Calculated properties

an isolated pair of neutral Ar and Cs atoms, lowest electronic state found
functional: scalar-relativistic r2SCAN
ε$_{HOMO}$(R = 3.25 Å): -2.19 eV
ε$_{HOMO}$(R = 3.5 Å): -2.21 eV
ε$_{HOMO}$(R = 3.75 Å): -2.23 eV

two-atom system of uncharged Si and Zn in free space, lowest-lying electronic state obtained
functional: scalar-relativistic r2SCAN
ε$_{HOMO}$(R = 1.1 Å): -5.61 eV
ε$_{HOMO}$(R = 1.2 Å): -5.71 eV
ε$_{HOMO}$(R = 1.3 Å): -5.80 eV
ε$_{HOMO}$(R = 1.4 Å): -5.89 eV
ε$_{HOMO}$(R = 1.5 Å): -5.80 eV
ε$_{HOMO}$(R = 1.6 Å): -5.62 eV

two-atom system of uncharged N and S in free space, lowest-lying electronic state obtained
functional: scalar-relativistic r2SCAN
ε$_{HOMO}$(R = 0.35 Å): -3.86 eV
ε$_{HOMO}$(R = 0.4 Å): -3.78 eV
ε$_{HOMO}$(R = 0.45 Å): -3.65 eV
ε$_{HOMO}$(R = 0.5 Å): -3.51 eV
ε$_{HOMO}$(R = 0.6 Å): -3.22 eV
ε$_{HOMO}$(R = 0.7 Å): -4.33 eV

two-atom system of uncharged Hf and Pt in free space, lowest-lying electronic state obtained
functional: scalar-relativistic r2SCAN
ε$_{HOMO}$(R = 1.6 Å): -3.85 eV
ε$_{HOMO}$(R = 1.8 Å): -4.01 eV
ε$_{HOMO}$(R = 2 Å): -4.21 eV